Q: What does PBE0-D3(BJ)/SMD//B3LYP-D4 give for the reaction of H$_{3}$O⁺(aq) with the SiO$_{2}$ model cluster Si(OH)F$_{2}$-OSiH$_{3}$ that hydrolyzes the Si–O bond (associative path, 1 extra explicit water, 1 M etchant) (remark: this method missed its lab check; with so few waters the barrier may be far off)?
A: The free energy of activation ΔG$_{act}$ (25 °C, max. rise from reactants or any prior minimum) is 106.3 kJ/mol and the log10 of the reaction rate per bond in 1/s from the Eyring equation at 25 °C with 1 M etchant is -5.8.

Q: What does ωB97M-V/SMD//B3LYP-D4 give for the aqueous cleavage of the Zn-O bond of Zn(OH)(H2O)2-OZn(OH)(H2O)2 (a cluster model of an oxide of In, Ga, Zn or Sn, such as IGZO or ITO) by Cl⁻ (3 further explicit waters, etchant at 1 mol/L, a path on which the metal first binds the new group) (remark: this method missed its lab check; the metal has fewer neighbors than in many solids, so may react far more easily than its film; the metal may hold too few waters; ωB97M-V's barriers on metals are below measured ones; forms with a further bridge, which can be much lower, were left out)?
A: The free energy of activation ΔG$_{act}$ (25 °C, max. rise from reactants or any prior minimum) is 42.2 kJ/mol and the log10 of the reaction rate per bond in 1/s from the Eyring equation at 25 °C with 1 M etchant is 5.4.

Task: estimate the DLPNO-CCSD(T)/CBS//B3LYP-D4 plus ωB97M-V/SMD solvation result for the aqueous cleavage of the Si-O bond of SiH(CH$_{3}$)$_{2}$-OSiH$_{3}$ (a cluster model of a silylated oxide or low-k film) by F⁻ (3 additional explicit water molecules, 1 M etchant, associative mechanism) (remark: this method missed its lab check).
Answer: free energy of activation ΔG$_{act}$ (25 °C, max. rise from reactants or any prior minimum) 73.9 kJ/mol and log10 of the reaction rate per bond in 1/s from the Eyring equation at 25 °C with 1 M etchant -0.1

Q: What does LC-ωPBE-D3(BJ)/SMD//B3LYP-D4 give for Si–O bond breaking in SiF$_{3}$-OTi(OH)$_{3}$ (a cluster representing titanium silicate) via H$_{3}$O⁺-assisted hydrolysis in water (3 additional explicit water molecules, 1 M etchant, associative mechanism) (remark: this method missed its lab check; the metal has fewer neighbors than in many solids, so may react far more easily than its film; the metal may hold too few waters; forms with a further bridge, which can be much lower, were left out)?
A: The free energy of activation ΔG$_{act}$ (25 °C, max. rise from reactants or any prior minimum) is 37.4 kJ/mol and the log10 of the reaction rate per bond in 1/s from the Eyring equation at 25 °C with 1 M etchant is 6.2.

Q: What does r2SCAN-D4/SMD//B3LYP-D4 give for the reaction of H$_{3}$O⁺(aq) with the GeSe model cluster GeH$_{2}$(OH)-SeGeH$_{3}$ that hydrolyzes the Ge–Se bond (3 additional explicit water molecules, 1 M etchant, associative mechanism) (remark: this method missed its lab check; probably too high, as the hydronium must stay beside the bond)?
A: The free energy of activation ΔG$_{act}$ (25 °C, max. rise from reactants or any prior minimum) is 100.0 kJ/mol and the log10 of the reaction rate per bond in 1/s from the Eyring equation at 25 °C with 1 M etchant is -4.7.

Q: What does ωB97M-V/SMD//B3LYP-D4 give for aqueous-phase Si–C bond cleavage by H2O in a Si(OH)$_{3}$-CH$_{3}$ cluster model of low-k organosilicate glass (without additional explicit water molecules, etchant 1 mol L⁻¹, direct path (no adduct)) (remark: this method missed its lab check)?
A: The free energy of activation ΔG$_{act}$ (25 °C, max. rise from reactants or any prior minimum) is 210.5 kJ/mol and the log10 of the Eyring rate constant per bond (s⁻¹) in pure water at 25 °C is -24.1.

Q: What does PBE0-D3(BJ)/SMD//B3LYP-D4 give for aqueous F⁻-assisted H$_{2}$O$_{2}$ oxidation of the Si-Si bond of Si(SiH$_{3}$)$_{3}$-SiH$_{3}$, a cluster model for silicon (nonconcerted oxidation, 3 additional explicit H₂O, 1 M preformed etchant complex) (remark: this method missed its lab check)?
A: The free energy of activation ΔG$_{act}$ (25 °C, max. rise from reactants or any prior minimum) is 88.2 kJ/mol and the log10 k (Eyring, per bond, k in s⁻¹, 25 °C, 1 M preassociated etchant) is -2.7.

Q: What does PBE0-D3(BJ)/SMD//B3LYP-D4 give for HCl-induced splitting of Ti(OH)$_{2}$F-OTi(OH)$_{3}$ (TiO$_{2}$ model cluster) at its Ti–O bond under aqueous conditions (3 more waters included explicitly, 1 mol dm⁻³ etchant with its components already associated, metal first takes up the new ligand) (remark: this method missed its lab check; a lower path may exist; the metal has fewer neighbors than in many solids, so may react far more easily than its film; the metal may hold too few waters; ωB97M-V's barriers on metals are below measured ones; forms with a further bridge, which can be much lower, were left out)?
A: The free energy of activation ΔG$_{act}$ (25 °C, max. rise from reactants or any prior minimum) is 46.7 kJ/mol and the log10 k (Eyring, per bond, k in s⁻¹, 25 °C, 1 M preassociated etchant) is 4.6.

Q: What does r2SCAN-D4/SMD//B3LYP-D4 give for the solution-phase Si-Si bond oxidation of SiH$_{2}$F-SiH$_{3}$ (Si cluster model, oxidizer: H$_{2}$SO$_{5}$, solvent: water) (nonconcerted oxidation, 3 additional explicit H₂O, 1 M preformed etchant complex) (remark: this method missed its lab check)?
A: The free energy of activation ΔG$_{act}$ (25 °C, max. rise from reactants or any prior minimum) is 77.2 kJ/mol and the log10 k (Eyring, per bond, k in s⁻¹, 25 °C, 1 M preassociated etchant) is -0.7.

Q: What does PBE0-D3(BJ)/SMD//B3LYP-D4 give for the O-O-bond-conserving cleavage of the Si-N bond of Si(NH$_{2}$)F$_{2}$-NHSiH$_{3}$ by anionic HO$_{2}$⁻ in water (cluster model of silicon nitride) (3 extra explicit H2O, [etchant] = 1 M, associative alternative to the lowest pathway found) (remark: this method missed its lab check; ωB97M-V's Si-N barriers are far below those from measured etch rates)?
A: The free energy of activation ΔG$_{act}$ (25 °C, max. rise from reactants or any prior minimum) is 48.2 kJ/mol.

Task: estimate the LC-ωPBE-D3(BJ)/SMD//B3LYP-D4 result for H$_{3}$PO$_{4}$-induced splitting of InCl$_{2}$(H$_{2}$O)-OIn(OH)$_{2}$(H$_{2}$O) (In$_{2}$O$_{3}$ model cluster) at its In–O bond under aqueous conditions (3 additional explicit H₂O, etchant at 1 mol L⁻¹, path starting with binding of the new group at the metal center) (remark: this method missed its lab check; the metal has fewer neighbors than in many solids, so may react far more easily than its film; the metal may hold too few waters; ωB97M-V's barriers on metals are below measured ones; forms with a further bridge, which can be much lower, were left out).
Answer: free energy of activation ΔG$_{act}$ (25 °C, max. rise from reactants or any prior minimum) 32.4 kJ/mol and log10 of the reaction rate per bond in 1/s from the Eyring equation at 25 °C with 1 M etchant 7.1

Q: What does r2SCAN-D4/SMD//B3LYP-D4 give for aqueous scission of the Si-Si bond in SiH$_{2}$-Si by water, assisted by NH$_{3}$, on the edge of a 10-atom silicon cage terminated with H, a cluster model of Si (100) (extra explicit H2O: 3, etchant: 1 mol/L, pathway: direct, no adduct) (remark: this method missed its lab check)?
A: The free energy of activation ΔG$_{act}$ (25 °C, max. rise from reactants or any prior minimum) is 68.1 kJ/mol and the log10 of the reaction rate per bond in 1/s from the Eyring equation at 25 °C with 1 M etchant is 0.9.